{"compound": "CuNb₃Ru₄", "space_group": "I4/mmm", "method": "LDA", "electronic DOS in a window of about ±0.2 eV centered on the Fermi energy [states/eV per atom]": 0.363}
{"compound": "Pd₅TaZn₄", "space_group": "P4/mmm", "method": "PBEsol", "electronic DOS in a window of about ±0.2 eV centered on the Fermi energy [states/eV per atom]": 0.324, "G_VRH [GPa]": 71.86, "Young's modulus (Voigt–Reuss–Hill average) [GPa]": 190.0, "C11 [GPa]": 294.0, "C12 [GPa]": 96.65, "C13 [GPa]": 151.6}